Calculated properties

The F_i–Sc_Si pair in 4H-SiC [P6_3mc] (4H polytype, charge +1, spin 1/2, on the quasi-cubic site of Si, about Cs symmetry, nucleus: Si with 4 C at 1.87 to 1.89 Å, 1.87 Å from the atom with the most spin, mean of 2 alike) was studied in DD-PBE0 on HSE06 geometries, where its site spin magnetisation (Voronoi-cell integration) equals 0.000 electrons. Within DD-PBE0 on HSE06 geometries, Al on Zr's site next to a vacancy of O in HfZrO4 [Pc] (polar orthorhombic phase, Hf and Zr in alternate (001) planes, charge 0, spin 1/2, on the O site with 2 Hf and 2 Zr at a mean 2.19 Å, about C1 symmetry, nucleus: O with 2 Hf at 2.06 to 2.07 Å and 1 Zr at 2.17 Å, 5.12 Å from the atom with the most spin) is found to have a ¹⁷O isotropic hyperfine coupling constant of -8.02 MHz, a uniaxial hyperfine constant b of the oxygen-17 nucleus (A∥ = a + 2b) of -1.82 MHz, an e²qQ/h for ¹⁷O of 1.92 MHz and a site spin magnetisation (Voronoi-cell integration) of 0.012 electrons. The H_i–Si_Al pair in alpha-Al2O3 [R-3c] (net spin moment: 1 μB for charge +1, 0 μB for charge 0, metastable defect configuration for charge +1) was studied in r2SCAN (remark: one charge is never the lowest (negative U); such barriers missed their lab check, and real ones can be far lower), where its classical electron trapping barrier from configuration-coordinate potential energy curves, defect charge +1 before capture equals 0.20 eV, its Marcus barrier for conduction-band electron capture by the +1 charge state equals 0.22 eV, its classical activation energy for hole capture at charge 0, from the CC diagram equals 0.36 eV and its Marcus barrier for hole capture in charge state 0 equals 0.09 eV. Within RPBE//r2SCAN+rVV10, the etch step (*Si)3Si(CH3) + HBr(g) → (*Si)2SiBr(CH3) + *SiH (HBr breaking the Si-Si back bond) on Si(111), with one CH3 on each top Si atom (1.15 nm² cell) (remark: not checked against measurements) is found to have a pre-reaction adsorption energy (negative = favorable) of 0.06 eV and an energy of reaction (infinitely separated reactants to product) of 2.21 eV. Within rev-vdW-DF2, the reaction Ir(C2H4)2(Cp)* → Ir(cyclo[CCHCHCHCH])(C2H4)2* + H* on Ir(111) (remark: this method missed its lab check; the barrier may be too low, as DFT didn't follow the whole path; no saddle, as the path falls straight to the products) is found to have a proposed-path barrier height above the adsorbed initial state of 0.16 eV. The band of the Hf-O stretch of OH bonded to two Hf (the lower in wavenumber of 2 such; one mode per cell) at the reacting site after the step O-H* + HfCl4 → O-HfCl3* + HCl on hydroxylated monoclinic HfO2(-111), with 2.3 terminal OH and 2.3 bridging OH per nm² (1.3 nm² cell) was studied in PBEsol (remark: not checked against measurements; the product may have lower forms; less sure, as it couples to atoms that were held), where its integrated IR absorption intensity per cell, polarised along the surface normal equals 2.5 km/mol. H_i near the a-Al2O3/bixbyite In2O3(001) interface (0.9 Å into the bixbyite In2O3 from interface 1, bonded to 1 O at charge +1, bonded to 1 Al + 1 In at charge -1) was studied in TASK (remark: one site in one model; includes a wider rearrangement of the stack; its depth differs with its charge; the same calculation in HSE06 missed its lab check), where its effective electron correlation energy, U_eff, of the defect in charge state 0 equals -3.76 eV. Within HSE06 on r2SCAN geometries, an O atom (bonded to 2 In, 1 Ga and 1 Zn at 1.96 to 2.18 Å) in a-InGaZnO (In:Ga:Zn = 1:1:2) (defect-free, melt-quenched sample 7) (remark: such values missed their lab check; a learned potential made the glass) is found to have a ¹⁷O quadrupole coupling C_Q (eQV_zz/h) of 3.30 MHz. the product complex (PC) of the gas-phase protolysis reaction Ti(CH3CH(CH3)O)4 + HI → Ti(CH3CH(CH3)O)3I + CH3CH(CH3)OH (2S+1 = 1) was studied in ωB97X-D3(BJ), where its hydrogen–oxygen distance for the bond that the reaction forms equals 0.97 angstrom and its Mayer bond order for the hydrogen–oxygen bond established in the course of the reaction equals 0.91. Within binary-encounter-Bethe (BEB) theory on Hartree-Fock orbitals with an ωB97M-V threshold, gaseous AlBr3 (name: aluminium tribromide) (remark: this method missed its lab check) is found to have a peak electron-impact TICS of 13.9 Å². Within r2SCAN+rVV10 on r2SCAN geometries, cleavage along a (0001) plane doped with Al at Ru sites in Ru [P6_3/mmc] (Al coverage 5.26 atoms nm⁻² or 1 per 3 primitive 1×1 cells, no net cell charge, cleavage through a 2.13 Å interlayer gap) (remark: the same calculation in r2SCAN missed its lab check) is found to have a change in relaxed ideal work of fracture per Al atom (energy at the new surface minus that in the bulk, negative if embrittling) of -1.15 eV and a relative change in relaxed W_sep vs. the pure crystal of -14.8 %. Within LC-ωPBE-D3(BJ)/SMD//B3LYP-D4, In–As bond scission in InCl2(H2O)-AsH2, a molecular model of InAs, via acidic hydrolysis with H3O⁺ in water (3 extra explicit H2O, [etchant] = 1 M, hydrolysis pathway) (remark: this method missed its lab check; includes the metal's uptake of water; the metal may hold too few waters) is found to have a ΔG_TS1 relative to infinitely separated reactants (transfer of 2 H), 25 °C of 56.6 kJ mol⁻¹.